Computed values

## cubic Pd₃Ir in No. 221
PBE results
K0: 212 GPa

## orthorhombic Hf₄CN₂ in No. 67
SevenNet-0 (machine-learned potential) results
volume per atom: 13.8 Å3/atom

## cubic NaLaAlTaO₆ in No. 216
revTPSS results
calculated minimum vertical band gap: 3.418 eV

## trigonal ordered LiCl₀.₅Br₀.₅ in No. 156, -1% (0001) biaxial strain
r2SCAN results
volume per atom: 22.4 Å3/atom

## GaAl3B2P6 in Cm, -4.5% biaxial strain in the (100) plane
PBE results
lattice parameter a: 14.03 angstrom
b-axis length: 3.451 angstrom
lattice parameter c: 8.370 angstrom
ρ_calc: 3.020 g/cm³
⟨dNN⟩: 2.118 angstrom
shortest P–X distance (X in the first shell): 1.955 angstrom

## trigonal FePtNi in No. 156, (0001)-plane biaxial strain: +2%, cell clamped out of plane
LDA results
N(E) within ~0.2 eV of EF: 0.958 states/eV per atom
Fermi velocity averaged over the Fermi surface: 3.685 10⁵ m/s
DOS spin polarization near EF: -56.87 %
largest local magnetic moment (spin contribution): 2.746 μB

## monoclinic ordered Ga₀.₂₅Al₀.₇₅Sb₀.₅As₀.₅ in No. 6, +2% strain applied along the [010] axis
r2SCAN results
lattice parameter a: 6.860 angstrom
b-axis length: 4.263 angstrom
lattice parameter c: 7.182 angstrom
ρ_calc: 4.301 g/cm³
⟨dNN⟩: 2.525 angstrom
shortest As–X distance (X in the first shell): 2.463 angstrom

## tetragonal BiTaSe₄ in No. 88
PBE results
mh* (harmonic average over directions): 0.505 mₑ
E − E(Cmmm): 6.32 meV atom⁻¹